Calculated properties

compound & symmetry & functional & result \\
\hline
Y2WMo & P4mm & PBEsol & direction-averaged ρλ 12.14 10⁻¹⁶ Ω m²; in-plane ρ0 × λ (⊥ c) 10.54 10⁻¹⁶ Ω m²; c-axis resistivity–mean free path product 17.42 10⁻¹⁶ Ω m²; Poisson's ratio (Hill) 0.281; longitudinal wave speed cL in a polycrystal 4.041 km s⁻¹; transverse acoustic velocity vT in polycrystalline form 2.229 km s⁻¹ \\
SrCa2SnO & P4/mmm & LDA & Voigt–Reuss–Hill shear modulus 49.88 GPa; E_Hill 118.5 GPa; elastic stiffness c11 120.6 GPa; elastic stiffness c12 41.96 GPa; elastic stiffness c13 26.92 GPa; elastic stiffness c33 136.7 GPa \\